Computed values

Crystal; Symmetry; System; Method; Remark; Result
Ti5C2N3; R-3m; biaxial ε∥ = -3%, (0001) plane; DFT (LDA); -; "DOS within ~0.2 eV of EF 0.302 states/eV per atom; strain energy per atom 36.22 meV per atom; average in-plane stress (tensile positive) -21.70 GPa"
TaNbRu6; P4/mmm; +3.6% shear strain between [001] and [110]; TPSS; -; DOS within ~0.2 eV of EF 1.148 states/eV per atom
MoHfSi; F-43m; keeping the HfCoSi lattice; r2SCAN+rVV10; doubtful; DOS within ~0.2 eV of EF 0.394 states/eV per atom
Pd2CaP2; I4/mmm; -; DFT (PBE); -; DOS within ~0.2 eV of EF 0.375 states/eV per atom